Calculations on the C_Si–Cᵢ center in silicon (charge -1, spin 1/2, about C2v symmetry, nucleus: Si with 4 Si at 2.35 to 2.36 Å, 9.24 Å from the atom with the most spin, mean of 4 alike) with r2SCAN on HSE06 geometries yield a net unpaired spin inside the atomic Voronoi polyhedron of 0.002 electrons.